Simulation summary

Formula, Space group, System, Functional, Remark, Result
InAg₇O₄, No. 10, -, PBE+D3(BJ), -, volume 18.3 Å³ per atom
CrCoAs, P4/nmm, +3% biaxial strain in the (001) plane, PET-OMat-S (machine-learned potential), -, "energy relative to the unstrained cell 8.923 meV/atom; mean in-plane stress, positive in tension 4.366 GPa"
LiTlTaP₃, No. 40, -, PET-MAD-S 1.6 (machine-learned potential), -, lowest optical phonon at the zone centre (negative if imaginary) -157.7 cm⁻¹
L12 Pt3Pb, Pm-3m, -, PW91, doubtful, mean Fermi velocity 2.892 10⁵ m/s